DFT results

r2SCAN+rVV10, from the optical spectrum predicts that Lu4PtTe4 (P-43m) has a ħω_p (Drude) of 3.69 eV. r²SCAN gives Pt2InSb (platinum indium antimonide) (#164) an e-ph-limited resistivity at 300 K, minimised over current direction of 10.69 micro-ohm cm, a ratio of the resistivity along the least conductive direction to that along the most conductive of 4.77, a Ziman resistivity ρe-ph at T = 77 K (r²SCAN) of 3.04 micro-ohm cm, a temperature coefficient of resistivity (TCR) due to electron-phonon scattering at 300 K, calculated with r2SCAN of 0.344 % per K, an electron transport lifetime τtr at 300 K (Drude model, r2SCAN) of 9.9 fs and a Drude plasma frequency calculated with r2SCAN of 5.85 eV. r2SCAN+rVV10 gives Na2S (P63/mmc) a magnetic moment of 0.00 Bohr magnetons per atom. r2SCAN+rVV10 predicts that ZnSiTe3 (#20) has a formation energy of -0.24 eV per atom.